Sr$_{10}$Al$_{4}$Si$_{6}$O (Immm, No. 71) by DFT (r2SCAN) => mean Bader basin volume (Sr) 21.4 Å³, mean Bader basin volume (Al) 19.9 Å³, mean Bader basin volume (Si) 47.4 Å³, mean Bader basin volume (O) 16.6 Å³